Simulation summary

Compound  Symmetry  System  Functional  Remark  Result
Ga5PNAs2Sb  Cm  -  DFT (r2SCAN)  -  crystal density 5.369 g/cc; average distance from each atom to its closest neighbor 2.266 angstrom; a 12.87 angstrom; length of lattice vector b 3.894 angstrom; c-axis length 9.489 angstrom; conventional unit-cell parameter β 120.1 deg
CdCo₂F₆  P3̄1m  Al at the Co position, substituted fraction x = 1/6  DFT (PBEsol)  doubtful: it relaxed to a cell whose proportions differ from the given one's by over 8%  substitution energy E_sub -5.79 eV